Simulation summary

| Formula | System | Functional | Remark | Open-circuit longitudinal sound velocity along the c axis [km/s] |
|---|---|---|---|---|
| wurtzite ZnO doped with Li on 8.33% of cation sites and charge-compensated by vacancies on 4.17% of the O sites | stress-free, one quasi-random Zn44Li4O46 cell | GGA-PBEsol | not checked against measurements | 6.11 |
| wurtzite GaN with Mg on 12.5% of the cation sites and Ti on 12.5% of the cation sites | stress-free, one quasi-random Ga36Mg6Ti6N48 cell | HSE | not checked against measurements | 7.74 |
| AlN (wurtzite), Li content 12.5% and Ta content 12.5% of cation sites | stress-free, one quasi-random Al36Li6Ta6N48 cell | r2SCAN+rVV10 | the gap is narrow, which makes responses unsure | 7.15 |
| Lu-substituted wurtzite Al0.83Sc0.17N (2.08% cation-site substitution) | stress-free, one quasi-random Al39Sc8LuN48 cell | r2SCAN+rVV10 | - | 9.51 |
| AlN (wurtzite), Mg content 16.7% and Sn content 16.7% of cation sites | stress-free, one quasi-random Al32Mg8Sn8N48 cell | r²SCAN | - | 9.08 |
| Ga-substituted wurtzite Al0.83Sc0.17N (33.3% cation-site substitution) | stress-free, one quasi-random Al24Ga16Sc8N48 cell | r²SCAN | - | 8.78 |
| AlN (wurtzite), Ca content 8.33% and Ti content 8.33% of cation sites | (0001) film at +2% biaxial strain, one quasi-random Al40Ca4Ti4N48 cell | LDA | not checked against measurements | 9.23 |
| Y-substituted wurtzite GaN (8.33% cation-site substitution) | (0001) film at +1% biaxial strain, one quasi-random Ga44Y4N48 cell | r2SCAN+rVV10 | not checked against measurements | 7.49 |
| AlN (wurtzite), Li content 12.5% and P content 12.5% of cation sites | stress-free, one quasi-random Al36Li6P6N48 cell | r²SCAN | - | 9.63 |
| wurtzite-type Al0.67Sc0.33N containing 4.17 at.% substitutional phosphorus on an anion basis | stress-free, one quasi-random Al32Sc16P2N46 cell | LDA | - | 8.75 |
| wurtzite AlN with Mg on 16.7% of the cation sites and Ti on 16.7% of the cation sites | (0001) film at +1% biaxial strain, one quasi-random Al32Mg8Ti8N48 cell | GGA-PBEsol | not checked against measurements | 8.74 |
| AlN (wurtzite), Mg content 8.33% and Ta content 4.17% of cation sites | stress-free, one quasi-random Al42Mg4Ta2N48 cell | GGA-PBEsol | - | 9.57 |
| La-substituted wurtzite GaN (16.7% cation-site substitution) | (0001) film at +2% biaxial strain, one quasi-random Ga40La8N48 cell | GGA-PBEsol | not checked against measurements | 6.56 |
| wurtzite-structure Al0.75Sc0.25N with 12.5% anion-site occupancy by oxygen and 4.17% charge-compensating metal-site vacancies | stress-free, one quasi-random Al34Sc12N42O6 cell | GGA-PBEsol | - | 8.79 |
| GaN (wurtzite), Li content 8.33% and Nb content 8.33% of cation sites | stress-free, one quasi-random Ga40Li4Nb4N48 cell | r2SCAN+rVV10 | not checked against measurements | 7.16 |
| In-substituted wurtzite AlN (8.33% cation-site substitution) | (0001) film at +2% biaxial strain, one quasi-random Al44In4N48 cell | LDA | not checked against measurements | 9.69 |
| wurtzite Al0.67Sc0.33N with Mg on 4.17% of the cation sites and O on 4.17% of the anion sites | stress-free, one quasi-random Al30Sc16Mg2N46O2 cell | GGA-PBEsol | - | 8.29 |
| wurtzite-structure GaN with 6.25% anion-site occupancy by oxygen and 2.08% charge-compensating metal-site vacancies | stress-free, Ga47N45O3 cell | HSE | not checked against measurements | 7.99 |
| AlN (wurtzite), Mg content 12.5% and W content 4.17% of cation sites | stress-free, one quasi-random Al40Mg6W2N48 cell | LDA | - | 9.28 |
| wurtzite AlN with Ca on 8.33% of the cation sites and Ta on 4.17% of the cation sites | stress-free, one quasi-random Al42Ca4Ta2N48 cell | r2SCAN+rVV10 | - | 9.54 |
| AlN (wurtzite), Ca content 16.7% and Hf content 16.7% of cation sites | (0001) film at -1% biaxial strain, one quasi-random Al32Ca8Hf8N48 cell | r²SCAN | not checked against measurements | 7.45 |
| Be-substituted wurtzite ZnO (8.33% cation-site substitution) | (0001) film at +2% biaxial strain, one quasi-random Zn44Be4O48 cell | r2SCAN+rVV10 | not checked against measurements | 6.33 |
| wurtzite GaN with Er on 50% of the cation sites | stress-free, one quasi-random Ga24Er24N48 cell | HSE | not checked against measurements | 5.16 |
| GaN (wurtzite), Sr content 25% and Hf content 25% of cation sites | stress-free, one quasi-random Ga24Sr12Hf12N48 cell | GGA-PBEsol | not checked against measurements | 5.06 |
| wurtzite AlN with La on 8.33% of the cation sites | (0001) film at -1% biaxial strain, one quasi-random Al44La4N48 cell | r²SCAN | not checked against measurements | 9.91 |
| AlN (wurtzite), In content 4.17% and La content 4.17% of cation sites | stress-free, one quasi-random Al44In2La2N48 cell | r²SCAN | - | 10.04 |
| wz-AlN | (0001) film at 0% biaxial strain | GGA-PBEsol | not checked against measurements | 10.84 |
| wurtzite ZnO with In on 12.5% of the cation sites and compensating vacancies on 6.25% of the cation sites | stress-free, one quasi-random Zn39In6O48 cell | GGA-PBEsol | not checked against measurements; the gap is narrow, which makes responses unsure | 5.40 |
| wurtzite AlN with Ti on 2.08% of the cation sites and C on 2.08% of the anion sites | stress-free, one quasi-random Al47TiCN47 cell | LDA | - | 10.81 |
| Hf-doped wurtzite Al0.75Sc0.25N with Hf on 6.25% of cation sites and charge-compensating vacancies on 2.08% of cation sites | (0001) film at +2% biaxial strain, one quasi-random Al32Sc12Hf3N48 cell | GGA-PBEsol | not checked against measurements | 7.55 |
| AlN (wurtzite), Mg content 16.7% and Si content 16.7% of cation sites | (0001) film at 0% biaxial strain, one quasi-random Al32Mg8Si8N48 cell | GGA-PBEsol | not checked against measurements | 10.40 |
| ZnO (wurtzite), Li content 4.17% and Al content 4.17% of cation sites | stress-free, one quasi-random Zn44Li2Al2O48 cell | r²SCAN | not checked against measurements | 6.48 |